First-principles data

formula; method; remark; E(substitutional N) − E(most stable N state there) [eV]; relative energy of interstitial N, referenced to the most stable N state there [eV]
lattice diffusion of N in Ru; RPBE; the same calculation in r2SCAN missed its lab check; 1.47; 0.00